Simulation summary

PBEsol gives the (0 0 1) facet of LaCrS3 [#62] (13.0 Å film) a magnetic moment of 0.6 μB per atom.
HLE16 predicts that the (1 0 0) facet of Cu2Ge3O8 [#12] (9.6 Å film) (remark: not the ground state) has a magnetic moment of 0.2 μB per atom.
r2SCAN predicts that CaPb2SnTeS3 [#6] has a volume of 28 Å³ per atom.
PBEsol predicts that a Li dopant on an Ag site in Pt6AgSn [#123] (1 in 4) has a substitution energy of -1.6 eV.
HSEsol gives a sheet of WSnS4 (remark: doubtful) a density of states within about 0.4 eV of the Fermi level of 0.282 states/eV per atom.
r2SCAN+D3(BJ) gives Hf3Zr2S9Te [Cm] a formation energy of -1.8 eV per atom.
SG4 gives a neutral vacancy on the Ga sublattice (10-fold site) in BaIr2PdGa4 [#166] (32-atom cell, from the pure elements) (remark: doubtful: it includes the strain energy of another functional's geometry) a formation energy of 1.8 eV.
PET-OMat-S (machine-learned potential) gives TaNb3C5 [#8] a formation energy of -0.1 eV per atom.